Computed values

CoPtGe2Si2 [R-3m], on the lattice of CoNiGe2Si2 | RPBE | average DOS within approximately ±0.2 eV of the Fermi level: 0.212 states/eV per atom